Computed values

Compound	Theory	Remark	TS Cu···H distance (bond cleavage) [Å]	Forming H–H bond length in the transition state [Å]	ν_imag of the transition state (magnitude, slab frozen) [cm-1]	net charge on the adsorbate at the saddle point (Bader partitioning) [e]	ZPE correction to E_a,fwd [eV]
reaction CuH* + H* → Cu* + H2* on Al/Cu-terminated η2-CuAl(001) (axes b < c < a)	rev-vdW-DF2	the saddle is only one stage's, and another may be higher; DFT didn't follow the whole path	1.60	1.01	656	-0.90	-0.05